Simulation summary

Formula; System; Functional; Remark; Result
isolated neutral Fe–Cs diatomic system; positive sign corresponds to δ+ on Cs, lowest electronic state obtained; scalar-relativistic r2SCAN; -; "dipole at 0.3 Å internuclear separation 1.82 D; dipole at 0.35 Å internuclear separation 0.89 D; dipole at 0.4 Å internuclear separation -0.33 D; dipole at 0.45 Å internuclear separation -0.27 D; dipole at 0.5 Å internuclear separation -0.50 D; dipole at 0.6 Å internuclear separation 0.41 D"
Ru substituting for Ta in amorphous Ta₅₀Si₂₀N₃₀; site average; DFT (r2SCAN); "not checked against measurements; a learned potential made the glass"; E_f of the substitutional defect relative to bulk Ru and bulk Ta 0.84 eV
wurtzite AlN with Sc on 50% of the cation sites, with the dopants filling adjacent basal planes in turn; stress-free, Al24Sc24N48 cell; r2SCAN+rVV10; -; longitudinal sound velocity v_33^D 8.68 km s⁻¹
α-quartz SiO₂(0001) with 9.7 OH per nm², all in geminal Si(OH)2 pairs; etch step (*O)2Si(OH)2 + HF(g) + H2O(g) → (*O)2SiF(OH) + H2O(g) + H2O(g) (HF replacing OH, with H2O as the proton's relay), 1.44 nm² slab cell; ωB97M-V//r2SCAN+rVV10 with a CCSD(T) cluster correction; not checked against measurements; "joint adsorption energy of both molecules prior to reaction, with negative values for bound states -0.89 eV; overall reaction energy, separated reactants to separated products -0.10 eV; ΔE from separated reactants to adsorbed products, prior to desorption -1.14 eV; co-desorption energy of the two gaseous products 1.04 eV"